DFT results

1. bare Ru(0001), adsorbed product of the step HfCl4 → HfCl3* + Cl*, coverage 0.99 per nm²: r2SCAN on r2SCAN+rVV10 geometries (remark: the product may have lower forms) adsorbate-modified work function 4.98 eV